Crystal & Symmetry & Case & Method & γ_surf [J/m2] \\
\hline
ZnGe2F6 (01-13) surface & #147 & - & DFT (r2SCAN) & 0.1 \\
AgTiS2 (20-21) surface & #194 & - & DFT (r2SCAN) & 0.5 \\
HfMoN & P4/nmm & (001) surface & DFT (r2SCAN) & 1.6 \\
ZnGa2Te4 (zinc gallium telluride) & #121 & (102) facet & DFT (r2SCAN) & 0.4 \\
BaIrP (100) surface & #198 & - & r2SCAN+rVV10 & 1.2 \\
Ca3Al2C2O2 (10-14) surface & #166 & - & DFT (r2SCAN) & 1.4 \\
Al7Si2P7 (11-20) surface & #160 & - & DFT (r2SCAN) & 1.0 \\
LaOSe & Cmce & (311) surface & DFT (r2SCAN) & 0.6 \\
WTc2H (001) surface & #71 & - & r2SCAN+rVV10 & 3.1 \\
Zn3Si2O7 (110) surface & #20 & - & DFT (r2SCAN) & 0.9 \\
Ga3AsS3 (10-14) surface & #160 & - & r2SCAN+rVV10 & 0.7 \\
BeAlAsTe & P63mc & (10-10) surface & DFT (r2SCAN) & 0.8 \\
Tl2TiTa2WO11 (011) surface & #15 & - & DFT (r2SCAN) & 0.7 \\
HfZrC (100) surface & #12 & - & DFT (r2SCAN) & 1.7 \\
YTcB2 & Pnma & (100) surface & DFT (r2SCAN) & 2.4 \\
SrPb4Se5 (112) surface & #87 & - & r2SCAN+rVV10 & 0.5 \\